{"compound": "yttrium osmium nickel germanide (Y₂OsNiGe₄)", "space_group": "Pm, monoclinic", "method": "vdW-DF-cx", "DOS near E_F (about ±0.4 eV) [states/eV per atom]": 0.509}
{"compound": "copper nickel zinc germanide (CuNiZn₂Ge)", "space_group": "P2/m, monoclinic", "method": "HSE", "volume [Å^3/atom]": 14}